Calculated properties

Calculations on Hf2RhAu3 (P4mm) with DFT-r2SCAN (remark: doubtful: two programs disagree under PBEsol) yield a n at 193 nm of 1.736.
With MS1, we obtain for MgHg5SeTe5 (P3m1) (-2.25% uniaxial strain along [1-100]) a n at 193 nm of 1.498 and a k (193 nm) of 2.156.
With DFT-PBEsol, we obtain for PtCu3 (Pmm2) (remark: doubtful) a n at 193 nm of 1.246.
With DFT-r2SCAN, we obtain for Ag4CuAl5 (P4/mmm) (on the lattice of Rh4CuAl5) (remark: doubtful: two programs disagree under PBEsol) a n at 193 nm of 0.817 and a k (193 nm) of 1.656.
With DFT-HSE06, we obtain for BeMg2Te3 (Cmc21, orthorhombic) (remark: doubtful) a n at 193 nm of 1.864.
With DFT-r2SCAN, we obtain for AuZn5 (Cmmm) (remark: doubtful: two programs disagree under PBEsol) a n at 193 nm of 0.658.
Calculations on CuAg (Pmma, orthorhombic) with DFT-PBEsol (remark: doubtful: two programs disagree under PBEsol) yield a n at 193 nm of 1.066.
Calculations on Au4Ge (P4/nbm, tetragonal) with DFT-PBEsol (remark: doubtful: two programs disagree under PBEsol) yield a n at 193 nm of 1.383.
With MN12-SX, we obtain for Sr3GeO (Pnma) (at 4 GPa) a n at 193 nm of 1.310 and a k (193 nm) of 1.368.
Calculations on In3B3PSb5 (Pmm2) with DFT-r2SCAN (remark: doubtful) yield a n at 193 nm of 0.713.
Calculations on Al4GaN4As (I-4m2, tetragonal) ([001] axis strained uniaxially by +1.5%) with DFT-PBEsol yield a n at 193 nm of 2.079 and a k (193 nm) of 2.115.
Calculations on CsNaPo (P4/nmm, tetragonal) with DFT-PBEsol yield a n at 193 nm of 1.001, a k (193 nm) of 1.316 and a n_avg (long-wavelength limit, mean over directions) of 2.248.
With DFT-HSE06, we obtain for BiF3 (P63/mmc, hexagonal) (P = 10 GPa) (remark: doubtful: two programs disagree under PBEsol) a n at 193 nm of 2.282. Experiment gives BiF3 (cubic, Fm-3m) at ambient pressure a refractive index of 1.74 (at 589 nm).
Calculations on V3Ta5 (P4/mmm, tetragonal) with DFT-PBEsol yield a n at 193 nm of 1.246.
Calculations on ZrRuSi (P-62m, hexagonal) with LAK yield a n at 193 nm of 1.720 and a k (193 nm) of 1.831.
With DFT-r2SCAN, we obtain for Au6Al (R-3, rhombohedral) (P = 20 GPa) (remark: doubtful: two programs disagree under PBEsol) a n at 193 nm of 1.706.